Simulation summary

Q: What does HSE06 + spin-orbit coupling give for electrons in Sr8PtSi2O14 (C2)?
A: The Seebeck coefficient S at T = 600 K and doping concentration 1e+18 cm⁻³ is -724 μV/K, the Seebeck coefficient S at T = 600 K and doping concentration 1e+19 cm⁻³ is -526 μV/K, the Seebeck coefficient S at T = 600 K and doping concentration 1e+20 cm⁻³ is -326 μV/K and the Seebeck coefficient S at T = 600 K and doping concentration 1e+21 cm⁻³ is -118 μV/K.

Q: What does r²SCAN give for rhombohedral Li$_8$CeO$_6$ (R$\bar{3}$, No. 148)?
A: The distance between the nearest lithium and oxygen atoms is 1.88 angstrom and the distance between the nearest cerium and oxygen atoms is 2.26 angstrom.

Task: estimate the r2SCAN+rVV10 result for trigonal SrMg$_2$As$_2$ (P$\bar{3}$m1, No. 164) (at 300 K).
Answer: size of cubic forces relative to harmonic forces in per cent for classical thermal motion 18, 4ph percentage of the scattering rate of heat-carrying modes 8 and wave-like tunneling share of κ$_L$ in percent 1

Task: estimate the r2SCAN and r2SCAN+rVV10 result for tetragonal CuAlBr$_4$ (P$\bar{4}$2c, No. 112) (remark: signs depend on the cell's orientation).
Answer: ionic Pockels coefficient r63 -1.61 pm/V and ionic Pockels coefficient r41 -1.54 pm/V

Q: What does HSE06 + spin-orbit coupling give for rhombohedral AgBiSe2 (R-3m)?
A: The undoped thermopower at 300 K with ∇T along a is -6 μV/K, the undoped thermopower at 600 K with ∇T along a is 34 μV/K, the undoped thermopower at 900 K with ∇T along a is 60 μV/K, the undoped c-axis Seebeck coefficient at 300 K is 571 μV/K, the undoped c-axis Seebeck coefficient at 600 K is 474 μV/K and the undoped c-axis Seebeck coefficient at 900 K is 393 μV/K.

Q: What does r2SCAN+U give for orthorhombic MnGa$_2$WO$_8$ (Cmmm, No. 65) (at 600 K)?
A: The lattice contribution to the thermal conductivity along a within one grain of size 100 nm is 3.8 W/m-K, the single-grain lattice thermal conductivity κ$_l$ (b axis, 100 nm grain) is 2.1 W/m-K and the κ$_L$ ∥ c (within one 100 nm grain) is 4.2 W/m-K.

Task: estimate the r²SCAN result for monoclinic IrTe$_2$ (C2/m, No. 12).
Answer: distance between the nearest iridium and tellurium atoms 2.61 angstrom

Task: estimate the r²SCAN result for Na4CuAuAs2 (C2/m) (at 300 K).
Answer: size of cubic forces relative to harmonic forces in per cent for classical thermal motion 25, 4ph percentage of the scattering rate of heat-carrying modes 12 and wave-like tunneling share of κ$_L$ in percent 10

Q: What does r2SCAN and r2SCAN+rVV10 give for orthorhombic BaCaMgAsP (Cmc2$_1$, No. 36) (remark: signs depend on the cell's orientation)?
A: The linear EO (Pockels) coefficient r$_{33}$ is 4.71 pm/V, the linear EO (Pockels) coefficient r$_{13}$ is -1.19 pm/V, the linear EO (Pockels) coefficient r$_{42}$ is -1.08 pm/V, the linear EO (Pockels) coefficient r$_{23}$ is -0.89 pm/V and the linear EO (Pockels) coefficient r$_{51}$ is -0.18 pm/V.

Q: What does r2SCAN+U give for tetragonal MnTa$_2$O$_6$ (P4$_2$/mnm, No. 136) (at 300 K)?
A: The κ$_L$ along a is 6.7 W/m-K, the κ$_{lat}$ (b axis) is 6.7 W/m-K and the phonon thermal conductivity parallel to c is 5.9 W/m-K.

Q: What does r2SCAN+rVV10 give for tetragonal Ba$_4$In$_2$Te$_2$S$_5$ (P4/mbm, No. 127) (at 600 K)?
A: The frequency at 50% cumulative lattice thermal conductivity is 34 cm⁻¹ and the frequency at 90% cumulative lattice thermal conductivity is 84 cm⁻¹.

Q: What does r2SCAN+U and HSE06 give for tetragonal K$_2$FeP$_2$O$_7$ (P$\bar{4}$2$_1$m, No. 113) (remark: signs depend on the cell's orientation)?
A: The piezoelectric strain constant d14 is -1.4 pC/N and the piezoelectric strain constant d36 is -4.4 pC/N.

Task: estimate the r²SCAN result for ZrSi2-type TiGe$_2$.
Answer: ω$_p$ 3.0 eV, v$_F$,rms 0.45 ×10⁶ m/s, N_↑(E$_F$) + N_↓(E$_F$) 0.27 per eV per atom, EPC constant λ 0.22, transport EPC parameter 0.23 and energy below which phonons contribute 50% of the transport coupling constant λ$_{tr}$ 27 meV

Task: estimate the r2SCAN + spin-orbit coupling result for electrons in Bi3GaO6 (Cmc21).
Answer: Seebeck coefficient S at T = 300 K and doping concentration 1e+18 cm⁻³ -534 μV/K, Seebeck coefficient S at T = 300 K and doping concentration 1e+19 cm⁻³ -338 μV/K, Seebeck coefficient S at T = 300 K and doping concentration 1e+20 cm⁻³ -161 μV/K and Seebeck coefficient S at T = 300 K and doping concentration 1e+21 cm⁻³ -48 μV/K

Task: estimate the r2SCAN+rVV10 result for CrTeSe4 (P2/m) (at 300 K).
Answer: frequency at 50% cumulative lattice thermal conductivity 49 cm⁻¹ and frequency at 90% cumulative lattice thermal conductivity 103 cm⁻¹

Q: What does r²SCAN give for LaRhAs (I41md) (remark: without LO-TO splitting)?
A: The top zone-centre optical mode is 242 cm⁻¹.